First-principles data

crystal & space group & case & theory & remark & result \\
\hline
B1 MgO & - & Mn_Mg, overall spin moment 3 μB when the defect charge is +2, 4 μB when it is +1 & DFT-r2SCAN & this method missed its lab check & E(+2/+1) - E_VBM 1.41 eV; E_CBM - E(+2/+1) 4.28 eV \\
sapphire (Al₂O₃) & - & Y_Al-Ge_Al complex, global-minimum configuration found for each charge state & DFT-HSE06 & its two charges lie on unlike sites or axes; not checked against measurements & E(+1/-1) - E_VBM 5.68 eV; pressure coefficient of the (+1/-1) transition level relative to the valence band maximum 33 meV/GPa; pressure coefficient of EC − ε(+1/-1) 19 meV/GPa \\
1T-HfS₂ & P-3m1 & Auᵢ & r2SCAN+rVV10 with HSE06 band edges & a lower state may be missing; spin-orbit coupling matters here, and is left out; less sure for a partly filled d or f shell; a charge may not be stable & E(+2/+1) - E_VBM 0.54 eV; E_CBM - E(+2/+1) 1.32 eV \\
rhombohedral BaTiO₃ & - & Ru_Ba & r2SCAN with HSE06 band edges & less sure for a partly filled d or f shell; the host's gap is unsure & E(+4/+2) - E_VBM 1.58 eV; E_CBM - E(+4/+2) 2.38 eV; E(+2/+1) - E_VBM 2.02 eV; E_CBM - E(+2/+1) 1.94 eV; E(+1/0) - E_VBM 2.56 eV; E_CBM - E(+1/0) 1.40 eV \\